At the r²SCAN level, Hf6Sn2As in P-62m shows an electronic DOS in a window of about ±0.2 eV centered on the Fermi energy of 0.368 states/eV per atom.